| Compound | Symmetry | Method | Formation enthalpy [eV per atom] |
|---|---|---|---|
| CaSr | P4/nmm | r2SCAN | 0.0 |